First-principles data

DFT (r2SCAN) gives ZrVSi/c-BN(001) a specific interface energy γ_i of 3.21 J/m². r2SCAN+rVV10 with HSE06 band edges predicts that the BaTiF6(10-10) [R-3m]/CdSe(11-20) [P6_3mc] heterojunction has a valence-band offset (film minus the substrate) of -4.80 eV and a conduction-band offset (film minus the substrate) of 0.38 eV. r2SCAN with HSE06 band edges gives W5Si3/Si(111), with segregated Ca (remark: this method failed its lab check) an electron Schottky barrier of 0.33 eV and a hole Schottky barrier of 0.79 eV. DFT (r2SCAN) predicts that Sc in place of Al, Ga or In at the interface of In0.5Al0.5As on In0.5Ga0.5As(001) (1.44×10¹⁴ per cm²) has a segregation energy from bulk In0.5Ga0.5As of -0.02 eV, a segregation energy from bulk In0.5Al0.5As of -0.03 eV, an impurity transfer energy from bulk In0.5Ga0.5As to bulk In0.5Al0.5As of 0.01 eV and a shift in band alignment of In0.5Al0.5As with respect to In0.5Ga0.5As of 0.02 eV. r2SCAN with HSE06 band edges predicts that HfSi on Si(110), with segregated B (remark: this method failed its lab check) has an electron Schottky barrier of 0.36 eV and a hole Schottky barrier of 0.75 eV. DFT (r2SCAN) predicts that MgRh/SiGe(110) has a specific interface energy γ_i of -0.64 J/m². r2SCAN+rVV10 gives the Mn2Au(001) [I4/mmm]/MgTa2O6(100) [P4_2/mnm] interface a shortest interatomic distance across the interface of 1.87 Å and a potential step due to the interface dipole of -1.28 eV. r2SCAN+rVV10 gives the TaRu(101) [P4/mmm]/Bi2MoO6(110) [Pca2_1] interface (remark: this method failed a lab check: work of separation) a work per unit area to separate the interface into two free surfaces of 2.67 J/m².